formula	symmetry	case	method	remark	result
NbCrN	No. 129	Hf-for-Nb substitution, 1 of 8 replaced	SOGGA	-	density of states within about 0.4 eV of the Fermi level 0.383 states/eV per atom
Ca2VO3	No. 12	neutral Ca vacancy, 48-atom host supercell, chemical potentials taken from the elemental phases	DFT-HSE06	doubtful: it includes the strain energy of another functional's geometry	defect formation energy 3.82 eV
YCuBi2	P4/nmm	(100) surface, 4.5 Å film	DFT-r2SCAN	-	electron affinity 4.01 eV
hafnium pentatelluride (HfTe5)	-	freestanding sheet	HISS	doubtful	electron affinity 4.28 eV
ScTi3In3	No. 176	(10-11) surface, film 7.8 angstroms in thickness	DFT-HSE06	-	work function 3.89 eV
CaLaZn	I4mm	(100) surface, 5.4 Å film	DFT-HSE06	-	density of states within about 0.2 eV of the Fermi level 0.555 states/eV per atom
Cd2HgSe2Te	No. 8	(010) surface, film 8.8 angstroms in thickness	HISS	-	ionization potential 6.22 eV
PtAg3Cu4	No. 25	-	optB88-vdW	-	density of states within about 0.4 eV of the Fermi level 0.256 states/eV per atom
MgRuCoGe	No. 216	(110) surface, film 18.8 angstroms in thickness	optB86b-vdW	-	density of states within about 0.2 eV of the Fermi level 0.783 states/eV per atom
Sr2GdO4	Pbam	(100) surface, 9.2 Å film	DFT-HSE06	doubtful: the cells may be in different spin or electronic states, so their differences needn't come from the stated change	electron affinity 4.88 eV
YPdAs	No. 186	-	SevenNet-0 (machine-learned potential)	-	lowest optical phonon at the zone centre (negative if imaginary) 59.82 cm⁻¹
M'-type lutetium orthotantalate	-	Pd-for-Lu substitution, 1 of 4 replaced	DFT-PBEsol	-	calculated widest gap near the Fermi level 1.830 eV; calculated gap between filled and empty levels 0.000 eV